## coesite (silica), +2.4% isotropic strain within the (100) plane
r²SCAN results
longest Si bond length in the first coordination shell: 1.631 angstrom
strain along the (100) plane normal: -1.195 %

## MnP-type nickel monosilicide in No. 62, +3% isotropic strain within the (001) plane
r²SCAN results
longest Si bond length in the first coordination shell: 2.728 angstrom
strain along the (001) plane normal: -2.885 %

## Si4CGe3 in Amm2, at 12 GPa
r²SCAN results
longest Si bond length in the first coordination shell: 2.286 angstrom
volume strain εV: -9.667 %

## orthorhombic ordered Sn0.25Si0.25Ge0.5 in No. 25, uniaxial strain ε = -2.4% along [100]
r²SCAN results
longest Si bond length in the first coordination shell: 2.575 angstrom
average Poisson strain: 0.560 %

## C49 zirconium disilicide, uniaxial strain ε = -1.5% along [100]
r²SCAN results
longest Si bond length in the first coordination shell: 2.968 angstrom
average Poisson strain: 0.411 %

## orthorhombic Cu2SiS3 in No. 36, uniaxial strain ε = -2% along [100]
r²SCAN results
longest Si bond length in the first coordination shell: 2.247 angstrom
average Poisson strain: 0.569 %

## CrB-type calcium monosilicide
r²SCAN results
longest Si bond length in the first coordination shell: 2.442 angstrom

## HP1-silicon disulfide, uniaxial strain ε = +1.6% along [010]
HSE06+D3 results
longest Si bond length in the first coordination shell: 2.133 angstrom

## In4SiGeS2Te4 in Amm2, at 0.5 GPa
PBEsol results
longest Si bond length in the first coordination shell: 2.324 angstrom
volume strain εV: -1.138 %

## orthorhombic ordered Ge0.125Si0.875 in No. 25, uniaxial strain ε = +3% along [001]
r²SCAN results
longest Si bond length in the first coordination shell: 2.411 angstrom
average Poisson strain: -0.751 %

## Si2CGe in Pmn21, -1.2% uniaxial strain along [010]
r²SCAN results
longest Si bond length in the first coordination shell: 2.018 angstrom
average Poisson strain: 0.512 %

## orthorhombic ordered Ge1.5Si1.5C in No. 25, at p = 6 GPa
r²SCAN results
longest Si bond length in the first coordination shell: 2.288 angstrom
volume strain εV: -4.375 %

## orthorhombic ordered Si0.5Ge0.125Sn0.375 in No. 35, +4.5% isotropic strain within the (001) plane
r²SCAN results
longest Si bond length in the first coordination shell: 2.631 angstrom
strain along the (001) plane normal: -3.701 %

## orthorhombic ordered Si0.5Sn0.5 in No. 51, +1.2% isotropic strain within the (001) plane
r²SCAN results
longest Si bond length in the first coordination shell: 2.612 angstrom
strain along the (001) plane normal: -0.967 %

## orthorhombic ordered Sn0.5Ge0.25Si0.25 in No. 25, at p = 1 GPa
r²SCAN results
longest Si bond length in the first coordination shell: 2.593 angstrom
volume strain εV: -1.651 %

## orthorhombic ordered Sn0.6Si0.4 in No. 44, uniaxial strain ε = +0.5% along [010]
r²SCAN results
longest Si bond length in the first coordination shell: 2.631 angstrom
average Poisson strain: -0.114 %

## β-zirconium monosilicide, +1% isotropic strain within the (010) plane
r²SCAN results
longest Si bond length in the first coordination shell: 2.913 angstrom
strain along the (010) plane normal: -0.398 %

## monoclinic Ag2SiSe3 in No. 14, uniaxial strain ε = -1.2% along [010]
HSE06 results
longest Si bond length in the first coordination shell: 2.324 angstrom
average Poisson strain: 0.439 %

## CoSi in Immm
r²SCAN results
longest Si bond length in the first coordination shell: 2.467 angstrom

## Sn2Pb3Si3 in Cmm2, +1% biaxial strain in the (001) plane
r²SCAN results
longest Si bond length in the first coordination shell: 2.734 angstrom
strain along the (001) plane normal: -1.030 %

## SiGe in Imm2
r²SCAN results
longest Si bond length in the first coordination shell: 2.425 angstrom

## Cu2ZnSiS4 in Pc, +1.5% biaxial strain in the (001) plane
r²SCAN results
longest Si bond length in the first coordination shell: 2.158 angstrom
strain along the (001) plane normal: -1.196 %

## monoclinic CoAlSi in No. 11, at p = 6 GPa
r²SCAN results
longest Si bond length in the first coordination shell: 2.799 angstrom
volume strain εV: -3.606 %

## Ge2Sn5Si in Cmm2, -3% biaxial strain in the (001) plane
r²SCAN results
longest Si bond length in the first coordination shell: 2.612 angstrom
strain along the (001) plane normal: 2.688 %

## orthorhombic Si2CN4 in No. 41, -1% isotropic strain within the (001) plane
r²SCAN results
longest Si bond length in the first coordination shell: 1.721 angstrom
strain along the (001) plane normal: 0.265 %

## orthorhombic Y2Fe4Si3Ge in No. 38, -1.2% isotropic strain within the (001) plane
r²SCAN results
longest Si bond length in the first coordination shell: 2.238 angstrom
strain along the (001) plane normal: 1.115 %

## trigonal Ge2Si3C3 in No. 156, shear strain of +4.5% between the [11-20] and [1-100] directions
r²SCAN results
remark: doubtful: two programs disagree under PBEsol
longest Si bond length in the first coordination shell: 2.332 angstrom

## Mn2B2Si in Cmmm, -1.6% biaxial strain in the (001) plane
r²SCAN results
longest Si bond length in the first coordination shell: 2.151 angstrom
strain along the (001) plane normal: 1.010 %

## monoclinic PdSiS3 in No. 12, uniaxial strain ε = -2.25% along [010]
r2SCAN+rVV10 results
longest Si bond length in the first coordination shell: 2.141 angstrom
average Poisson strain: 0.677 %

## orthorhombic barium disilicide, -0.8% isotropic strain within the (010) plane
r²SCAN results
longest Si bond length in the first coordination shell: 2.414 angstrom
strain along the (010) plane normal: 0.532 %

## orthorhombic silicon carbide in No. 24, -0.5% isotropic strain within the (001) plane
r²SCAN results
longest Si bond length in the first coordination shell: 2.221 angstrom
strain along the (001) plane normal: 0.326 %

## orthorhombic ordered Ge0.25Si0.75 in No. 63, -0.75% isotropic strain within the (001) plane
r²SCAN results
longest Si bond length in the first coordination shell: 2.390 angstrom
strain along the (001) plane normal: 0.355 %